First-principles data

MgNb2Ti (P4/mmm) by r2SCAN => ΔH_f 0.13 eV per atom
CdHg5Se2Te4 (Cm), at 1 GPa by Stillinger-Weber (force field) => minimum optical phonon frequency ω_min at the Γ point (imaginary modes negative) 37.68 1/cm